CoAg4Cu3 (space group P3m1, #156), +0.75% biaxial strain in the (10-10) plane by r2SCAN → average volume per atom 14.6 Å³ per atom
VGaO3 (space group P6_3/mmc, #194) by MACE-MPA-0 (machine-learned potential) → average volume per atom 10.7 Å³ per atom